Calculated properties

1. magnesium chloride (Fd-3m), (210) surface plane: r2SCAN meta-GGA surface energy 0.38 J/m²
2. Nb3VN4 (P-6m2): r2SCAN meta-GGA volume 10.3 Å^3/atom
3. AlCo<sub>4</sub>Fe<sub>5</sub> (P4/mmm): r2SCAN meta-GGA magnetization M 2.00 μB/atom
4. LaS<sub>2</sub>Tl (R-3m), carriers: holes: PBEsol, with the gap widened to HSE06's ion-clamped dielectric constant (E<sub>g</sub> increased to the HSE06 value) 6.3, static dielectric constant ε<sub>0</sub> with a scissor correction to the HSE06 gap 24.1
5. As<sub>16</sub>Hg<sub>3</sub>Mg (P1), temperature: 600, carriers: electrons, doping: 19: r2SCAN meta-GGA longitudinal elastic constant c<sub>l</sub> (input to AMSET) 61 GPa
6. AlNiO<sub>2</sub> (C2/m), double counting: following, bands: r2scan, kelvin: 600: r²SCAN+DMFT at 600 K relative change in resistivity for a tenfold reduction in the assumed scattering rate 42 %, κ<sub>e</sub>(600 K) from paramagnetic DMFT 4.6 W/(m K)
7. GaAsO4 (P21/c): r2SCAN meta-GGA formation energy per atom -1.63 eV per atom [experiment: GaAsO4 (P3121): formation enthalpy = -240.6 kcal/mol, or -1.739 eV/atom (298 K)]
8. GaTe<sub>2</sub>Y (R-3m): HSE06+D3 formation energy per atom -1.09 eV per atom
9. Al<sub>2</sub>LaSi<sub>2</sub> (P-3m1), (01-12) surface plane: r2SCAN meta-GGA work function Φ 4.08 eV
10. Cs<sub>2</sub>HfInO<sub>12</sub>V<sub>3</sub> (P2<sub>1</sub>3): r²SCAN+U density 4.75 g cm⁻³, energy above the convex hull of competing phases -37 meV per atom
11. LiMoN<sub>3</sub>V (P6<sub>3</sub>mc): r2SCAN meta-GGA (remark: the magnetic order is undecided) magnetization M 0.00 μB/atom
12. BiTe2 (P-3m1): r²SCAN+D4 volume 33.4 Å^3/atom
13. TiV2O7 (P1): r²SCAN+U compression modulus 144 GPa
14. Mo5P4Te2 (R3m), spin-orbit: if heavy: the Boltzmann equation for a metal (r²SCAN, scaled by Ziman's formula, with PBEsol's spin-orbit correction) electrical resistivity due to phonon scattering at 77 K in the Ziman approximation, using r2SCAN with any correction for spin-orbit interaction 2.83 μΩ cm
15. zinc silicate phase IV: HSE06 hybrid DFT static dielectric constant ε<sub>0</sub> 7.7 [experiment: Zn2SiO4 (willemite, R-3): static permittivity = 6.6 (ceramic, microwave frequency)]
16. SSc<sub>4</sub>Se<sub>3</sub> (Pm-3m): r²SCAN+rVV10 formation energy per atom -1.89 eV per atom